* amorphous Si2N2O functionalized with NH2 at 1.7/nm², OH at 3.4/nm² and NH at 3.4/nm², reaction N-H* + Ru(EtCp)2 → N-Ru(EtCp)* + EtCpH (Ru(EtCp)2 = bis(ethylcyclopentadienyl)ruthenium) at a full inhibitor layer of (dimethylamino)trimethylsilane (bound by SiMe3(NMe2) + H* → SiC3H9* + C2H7N; 2.5 per nm²), less one molecule per cell,, supercell area 1.18 nm², p_gas = 10 Pa: transition-state theory on optB88-vdW//r²SCAN+rVV10 (remark: not checked against measurements; its edge-sharing tetrahedra may be unusually reactive; one patch of a glass that a learned potential made; the slab has a lower form; with estimated vibrations) log10 of the net rate per site in s⁻¹, ignoring competing reactions (150 °C) -21.8, log10 of the net rate per site in s⁻¹, ignoring competing reactions (250 °C) -17.7, log10 of the net rate per site in s⁻¹, ignoring competing reactions (350 °C) -15.1
* clean (110) surface of tungsten, reaction [C6H12BO2]* + Hf(NMe2)4 → NMe2* + [C6H12BO2]Hf(NMe2)3* (Hf(NMe2)4 = tetrakis(dimethylamido)hafnium) at a full inhibitor layer of pinacolborane (bound by HBpin → BC6H12O2* + ½ H2; 2.7 per nm²), 1.48 nm² periodic slab model: rev-vdW-DF2//r²SCAN+rVV10 (remark: not checked against measurements; from a constrained structure, not a true saddle) transition-state energy (relative to the separated reactants) 4.26 eV, activation barrier (from the adsorbed state) 4.92 eV
* clean (111) surface of copper, tricarbonyl(trimethylenemethane)ruthenium adsorbed on a full inhibitor layer of 1,3-diisopropylimidazol-2-ylidene (bound by IiPr → IiPr*; 1.3 per nm²), less one molecule per cell,, 1.48 nm² periodic slab model: r²SCAN+rVV10 shortest distance from the molecule's C to the surface's Cu 2.07 Å, height of the precursor's Ru above the undisturbed layer's top heavy atom -2.1 Å, net Bader charge of the adsorbed molecule -0.79 e
* TiN(111), with a full layer of F in the places of the next N, MoCl5 adsorbed, 0.93 nm² cell: rev-vdW-DF2//r²SCAN+rVV10 (remark: not checked against measurements) molecular adsorption energy (negative if bound) -0.56 eV
* β-Si3N4(0001) (surface coverage per nm²: 6.0 Cl, 6.0 NH), reaction Ru(tmm)(CO)3 → Ru(tmm)(CO)2* + CO (Ru(tmm)(CO)3 = tricarbonyl(trimethylenemethane)ruthenium), 1.50 nm² periodic slab model: r²SCAN+rVV10 Ru-Cl distance at the transition state (a bond that the reaction forms) 3.15 Å, Ru-C distance at the transition state (a bond that the reaction breaks) 3.00 Å, lower bound on the transition state's imaginary frequency 85 cm-1, zero-point correction to the transition-state energy (relative to the separated reactants) -0.05 eV
* Cu2O(100) slab with 5.6 bridge-bonded OH per nm² (native Cu oxide model), HfCl4 adsorbed on a full inhibitor layer of bis(dimethylamino)dimethylsilane (bound by SiMe2(NMe2)2 + H* → SiC4H12N* + C2H7N; 1.4 per nm²), less one molecule per cell,, 1.43 nm² periodic slab model: optB88-vdW//r²SCAN+rVV10 (remark: not checked against measurements) molecular adsorption energy (negative if bound) -1.66 eV
* clean (0001) surface of ruthenium, reaction Hf(MeCp)2Me2 → Hf(MeCp)Me2* + MeCp* (Hf(MeCp)2Me2 = dimethylbis(methylcyclopentadienyl)hafnium) at a full inhibitor layer of aniline (bound by aniline → C6H6N* + ½ H2; 1.9 per nm²), supercell area 1.57 nm², p_gas = 10 Pa: transition-state theory on r²SCAN+rVV10 (remark: not checked against measurements; from a constrained structure, not a true saddle; other bonds change too; with estimated vibrations) log10 of the prefactor of the reaction from the adsorbed state in s⁻¹ (250 °C) 11.8, log10 of the rate constant of the reaction from the adsorbed state in s⁻¹ (250 °C) 1.1
* bare Co(0001), reaction [C4H7O]* + Ru(tmm)(CO)3 → [C4H7O]Ru(tmm)(CO)2* + CO (Ru(tmm)(CO)3 = tricarbonyl(trimethylenemethane)ruthenium) at a full inhibitor layer of butanal (bound by butanal → C4H7O* + ½ H2; 6.1 per nm²), less one molecule per cell,, 1.47 nm² cell, gas at 10 Pa: transition-state theory on r²SCAN+rVV10 (remark: not checked against measurements; a structure isn't fully relaxed; from a constrained structure, not a true saddle; the final products' energy is unknown; the reference layer relaxed to a lower form; with estimated vibrations) log10 of the net rate per site in s⁻¹, ignoring competing reactions (150 °C) -49.1, log10 of the net rate per site in s⁻¹, ignoring competing reactions (250 °C) -39.9, log10 of the net rate per site in s⁻¹, ignoring competing reactions (350 °C) -33.7
* amorphous SiO2 with 4.1 OH per nm², reaction O-H* + Ru(tmm)(CO)3 → O-Ru(CO)3(tmm·H)* (Ru(tmm)(CO)3 = tricarbonyl(trimethylenemethane)ruthenium) at a full inhibitor layer of benzoic acid (bound by PhCOOH + OH* → C7H5O2* + H2O; 3.4 per nm²), 1.45 nm² cell, gas at 10 Pa: transition-state theory on HSE06-D3(BJ)//r²SCAN+rVV10 (remark: not checked against measurements; from a constrained structure, not a true saddle; one patch of a glass that a learned potential made; other bonds change too; the final products' energy is unknown; the slab has a lower form; with estimated vibrations) log10 of the net rate per site in s⁻¹, ignoring competing reactions (150 °C) -35.9, log10 of the net rate per site in s⁻¹, ignoring competing reactions (250 °C) -29.4, log10 of the net rate per site in s⁻¹, ignoring competing reactions (350 °C) -24.9
* wurtzite-type CoO(0001) surface with a bridging OH coverage of 5.7 nm⁻² (model of the native oxide of Co), reaction RuCpEt(CO)2 → Ru(C5H5)Et(CO)* + CO (RuCpEt(CO)2 = dicarbonyl(cyclopentadienyl)(ethyl)ruthenium), 1.40 nm² periodic slab model: rev-vdW-DF2//r²SCAN+rVV10 (remark: not checked against measurements; other bonds change too; this method nearly closes the oxide's gap) reaction energy (from the separated reactants to the separated products) 1.05 eV, desorption energy of the gaseous product 0.70 eV
* GaN(0001), with OH on three in four of the top Ga atoms and H2O on the rest, bis(ethylcyclopentadienyl)ruthenium adsorbed, 1.05 nm² cell: ωB97M-V//r²SCAN+rVV10 (remark: not checked against measurements; the polar slab has an unscreened field; the slab has a lower form) molecular adsorption energy (negative if bound) -0.88 eV
* clean distorted cubic-phase TaN(100), reaction HfCp(NMe2)3 → Hf(C5H5)(NMe2)2* + NMe2* (HfCp(NMe2)3 = (cyclopentadienyl)tris(dimethylamido)hafnium), 1.54 nm² periodic slab model: rev-vdW-DF2//r²SCAN+rVV10 (remark: r2SCAN+rVV10 missed its lab check on barriers; a structure isn't fully relaxed; its electronic state is in doubt; the ideal slab's distortion is peculiar to this cell) transition-state energy (relative to the separated reactants) -2.28 eV
* clean (110) surface of molybdenum, reaction [C4H7O]* + MoF6 → F* + [C4H7O]MoF5* at a full inhibitor layer of butanal (bound by butanal → C4H7O* + ½ H2; 5.9 per nm²), less one molecule per cell,, 1.54 nm² periodic slab model: optB88-vdW//r²SCAN+rVV10 (remark: not checked against measurements; from a constrained structure, not a true saddle) transition-state energy (relative to the separated reactants) -0.73 eV
* hydroxylated wurtzite ZnO(0001), with 5.6 bridging OH per nm², HfCl4 adsorbed on a full inhibitor layer of (dimethylamino)trimethylsilane (bound by SiMe3(NMe2) + H* → SiC3H9* + C2H7N; 2.8 per nm²), less one molecule per cell,, 1.44 nm² cell, gas at 10 Pa: transition-state theory on rev-vdW-DF2//r²SCAN+rVV10 (remark: not checked against measurements; the polar slab has an unscreened field; with estimated vibrations) log10 of the equilibrium fractional coverage by the intact molecule, ignoring reactions (250 °C) 0.0
* Si0.5Ge0.5(100)-(2×1):Cl (1 Cl per dimer atom), SiH3Cl adsorbed, supercell area 1.22 nm², p_gas = 10 Pa: transition-state theory on HSE06-D3(BJ)//r²SCAN+rVV10 (remark: not checked against measurements; one random arrangement of the alloy) log10 of the equilibrium fractional coverage by the intact molecule, ignoring reactions (250 °C) -8.8
* hydroxylated m-HfO2(-111) (2.3 terminal OH/nm², 2.3 bridging OH/nm²), reaction Ru(tmm)(CO)3 → RuC7H6O3* (in which the surface's O-H bond parts; Ru(tmm)(CO)3 = tricarbonyl(trimethylenemethane)ruthenium) at a full inhibitor layer of (dimethylamino)trimethylsilane (bound by SiMe3(NMe2) + H* → SiC3H9* + C2H7N; 3.1 per nm²), supercell area 1.31 nm², p_gas = 10 Pa: transition-state theory on r²SCAN+rVV10 (remark: not checked against measurements; a higher saddle may lie on the way; other bonds change too; with estimated vibrations) log10 of the reverse rate constant in s⁻¹ (250 °C) 9.9